Calculated properties

Q: What does EAM (force field) give for PtNi₈ (#139) (remark: without LO-TO splitting)?
A: The highest Γ-point phonon frequency is 287 cm-1.

Q: What does HSE06 give for tetragonal potassium niobate?
A: The cell length a is 3.955 Å, the unit-cell parameter c is 4.135 Å, the density is 4.620 g cm⁻³, the mean nearest-neighbor separation is 2.078 Å, the minimum first-shell distance around Nb is 1.821 Å and the longest Nb bond length in the first coordination shell is 2.315 Å.
When it is measured, a = 4.002, c = 4.064 Å (tetragonal perovskite). When KNbO3 (distorted perovskite, Amm2) is measured, the density is 4.62 g/cm³.

Q: What does GGA-PBEsol give for HfTi₇N₈O₄ (#44) (remark: doubtful)?
A: The average electron effective mass is 0.26 m0.

Task: estimate the HSE06+D3(BJ) result for As₂SSe₂ (#12) (at 1 GPa).
Answer: calculated minimum direct band gap 1.217 eV, hole conductivity effective mass (directional harmonic mean) 0.414 m0 and median energy of optical transitions 3.375 eV

Task: estimate the PBEsol+DMFT result for MnFe₂Pt (#119) (remark: not the ground state).
Answer: largest local d moment surviving at long times in the paramagnet 1.868 Bohr magnetons, largest instantaneous d-shell moment m_inst 2.701 Bohr magnetons and quasiparticle mass enhancement 3.202

Q: What does WC give for Pd₂BiTe (#187)?
A: The DOS near E_F (about ±0.2 eV) is 0.517 states/eV per atom and the ⟨v_F⟩ is 5.895 10⁵ m/s.

Q: What does GGA-PBEsol give for Ba₂Mn₃O₅ (#71)?
A: The atomic volume is 14 Å3/atom.

Task: estimate the CAM-B3LYP result for La₂ScAlO₆ (#12).
Answer: calculated minimum direct band gap 8.777 eV

Q: What does HSE06 give for LiLaS2 (R-3m)?
A: The atomic volume is 23 Å3/atom.

Q: What does GGA-PBEsol give for CaAg2S2 (P-3m1) (at 5 GPa)?
A: The hole conductivity effective mass (directional harmonic mean) is 0.374 m0 and the median energy of optical transitions is 4.979 eV.

Task: estimate the GGA-PBEsol result for Hf₂InN (#166) (+1% [112̄0] uniaxial strain).
Answer: calculated energy band gap 0.0 eV

Task: estimate the GGA-PBEsol result for CoPtPdNi₅ (#123) (ε = +1% along [110], all other strain components zero).
Answer: mean nearest-neighbor separation 2.475 Å, minimum first-shell distance around Ni 2.435 Å and longest Ni bond length in the first coordination shell 2.620 Å